Within SevenNet-l3i5 (machine-learned potential), GeIrTa (F-43m) (+0.8% biaxial strain in the (110) plane) is found to have a strain energy E$_{s}$ of 1.610 meV per atom and an average of the two in-plane principal stresses (tension taken as positive) of 1.765 GPa.
Mo$_{3}$V$_{4}$ (R-3m) was studied in MACE-MPA-0 (machine-learned potential), where its bulk modulus equals 256 GPa.
ZrSn2 (Fddd) was studied in HSE06, where its calculated energy gap equals 0.00 eV.
Within PBEsol, F$_{2}$LaS$_{2}$Sb (Pmn2$_{1}$) (+2.25% biaxial strain in the (001) plane, other dimensions held) (remark: without LO-TO splitting) is found to have a highest-frequency Γ mode without LO–TO splitting of 367 1/cm.
Within PBEsol, Al$_{4}$CuPt (R-3m) is found to have a ρ × λ parallel to the c axis of 10.36 10⁻¹⁶ Ω m².
Within r2SCAN, Nb6TiPt (Pm-3) is found to have a calculated density of 9.429 g/cm^3, a nearest-neighbor distance averaged over all atoms of 2.669 Å, a lattice constant a of 5.204 Å and a mean bond length between the Ti site and its 12 nearest neighbours of 2.912 Å.
Within AFQMC, CsLiO$_{4}$S (F-43m) is found to have a cohesive energy of 4.404 eV/atom.
Within r2SCAN, La6Al3Zn2Cd (Cmmm) is found to have a formation enthalpy of -0.36 eV/atom.